{"formula": "monoclinic ordered Ga0.625Al0.375Sb", "sg": "Pm", "case": "Zn_Al (site 2 of 2), 1 out of 6", "xc": "r2SCAN", "unit-cell edge length a [Å]": 7.522, "unit-cell edge length b [Å]": 8.700, "cell parameter along the c axis [Å]": 7.523, "average of the 4 shortest interatomic distances from the doping site [Å]": 2.625, "relative variation of the volume per atom [%]": -0.446}
{"formula": "ZnSe", "sg": "P42/mnm", "case": "P substituting for Se, 1 in 16", "xc": "LDA", "remark": "doubtful: it includes the strain energy of another functional's geometry", "ΔE_sub [eV]": 1.9}
{"formula": "cubic TiRhAs(110) surface", "sg": "F-43m", "case": "film 8.2 angstroms in thickness", "xc": "N12-SX", "conduction band minimum below the vacuum level [eV]": 3.6}
{"formula": "PrTlTe2", "sg": "R-3m", "case": "(11-20) surface, 4.5 Å film", "xc": "r2SCAN", "ionization potential [eV]": 5.1}
{"formula": "ZrBrCl", "case": "Br_Cl^{0} in a sheet, 36-atom simulation cell", "xc": "HSE06", "computed largest gap near E_F [eV]": 1.101, "computed E_LUMO − E_HOMO [eV]": 1.101}
{"formula": "orthorhombic TiW2AgAl5(010) surface", "sg": "Fmm2", "case": "film 6.7 angstroms in thickness", "xc": "r2SCAN+rVV10", "work function [eV]": 4.4}
{"formula": "Ta2Ru3Al", "sg": "P4/mmm", "case": "(101) surface, 11.8 Å film", "xc": "BEEF-vdW", "work function [eV]": 4.0}
{"formula": "trigonal YSc2S3(11-20) surface", "sg": "P-3m1", "case": "film 3.7 angstroms in thickness", "xc": "HSE06", "remark": "doubtful: it includes the strain energy of another functional's geometry", "surface energy per unit area [J/m²]": 1.1}